Computed values

At the PBE level, the neutral germanium vacancy (V$_\text{Ge}$) (site 3 of 7) in ordered Ge$_{0.875}$Sn$_{0.125}$ (P3m1) (supercell of 32 atoms, under germanium-rich conditions) (remark: doubtful: it includes the strain energy of another functional's geometry) shows a formation enthalpy of 0.77 eV.